Simulation summary

Formula & Space group & System & Method & Remark & Result & experiment \\
\hline
Mg$_3$ScGaO$_6$ & R3m & - & DFT-PBEsol & - & hole effective mass m$_h$* harmonically averaged over directions 1.206 m₀ & - \\
GeO & - & ultrathin sheet & DFT-PBEsol & - & hole effective mass m$_h$* harmonically averaged over directions 6.613 m₀; max. Γ phonon freq. (computed cell) 573.1 cm^-1 & - \\
HfZrTi$_2$S$_8$ & Pm & -1.2% biaxial strain in the (001) plane & GFN1-xTB (tight binding) & doubtful: it relaxed to a cell whose proportions differ from the given one's by over 8% & hole effective mass m$_h$* harmonically averaged over directions 0.868 m₀; E$_{strained}$ − E$_{unstrained}$ 2.237 meV per atom; mean in-plane stress (negative in compression) -1.635 GPa & - \\
Y$_6$ScInN$_8$ & P2/m & -0.5% biaxial strain in the (001) plane & optB88-vdW & - & hole effective mass m$_h$* harmonically averaged over directions 0.455 m₀; E$_{strained}$ − E$_{unstrained}$ 0.839 meV per atom; mean in-plane stress (negative in compression) -1.907 GPa & - \\
Ga$_4$TeSe$_2$S & P3m1 & - & PBE+D3(BJ) & - & hole effective mass m$_h$* harmonically averaged over directions 0.272 m₀; G$_{Hill}$ 18.90 GPa; E$_{VRH}$ 46.97 GPa; elastic constant C$_{11}$ 88.34 GPa; elastic constant C$_{12}$ 22.71 GPa & - \\
TiO$_2$ & Fd$\bar{3}$m & +2.4% biaxial strain in the (001) plane & LAK & doubtful & hole effective mass m$_h$* harmonically averaged over directions 1.367 m₀ & unstrained TiO2 (anatase, I41/amd): hole mass 0.8 m_e \\
TiSiC$_2$ & P6$_3$mc & +3% biaxial strain in the (0001) plane, other dimensions held & DFT (LDA) & - & hole effective mass m$_h$* harmonically averaged over directions 0.958 m₀ & - \\
Zr$_2$PtNiSn$_2$ & R3m & - & mBJ & - & hole effective mass m$_h$* harmonically averaged over directions 0.614 m₀ & - \\
MgSnO2 & P4mm & - & rev-vdW-DF2 & - & hole effective mass m$_h$* harmonically averaged over directions 0.994 m₀ & - \\
YScTi$_2$O$_7$ & C2 & - & DFT-PBE & - & hole effective mass m$_h$* harmonically averaged over directions 1.670 m₀ & - \\
CdHgS$_2$ & Cm & +1% uniaxial strain along [100] & DFT-r2SCAN & - & hole effective mass m$_h$* harmonically averaged over directions 0.218 m₀; E$_{strained}$ − E$_{unstrained}$ 0.327 meV per atom; uniaxial stress (+ tensile, − compressive) 0.466 GPa & - \\
Ge$_4$SSe$_7$ & C2 & +1.5% biaxial strain in the (010) plane & r2SCAN+D3(BJ) & doubtful & hole effective mass m$_h$* harmonically averaged over directions 0.550 m₀ & - \\
Cs$_2$InScH$_6$ & Fm$\bar{3}$m & on the lattice of Cs2InAlH6 & DFT-r2SCAN & - & hole effective mass m$_h$* harmonically averaged over directions 0.439 m₀ & - \\
B1 AgCl & - & - & TASK & - & hole effective mass m$_h$* harmonically averaged over directions 0.631 m₀ & - \\
SnSi$_4$C$_5$ & P3m1 & +4.5% uniaxial strain along [11-20] & GFN1-xTB (tight binding) & - & hole effective mass m$_h$* harmonically averaged over directions 1.051 m₀; E$_{strained}$ − E$_{unstrained}$ 23.68 meV per atom; uniaxial stress (+ tensile, − compressive) 14.16 GPa & - \\
ScAl$_3$N$_4$ & P3m1 & at 8 GPa & TPSS & - & hole effective mass m$_h$* harmonically averaged over directions 1.312 m₀ & - \\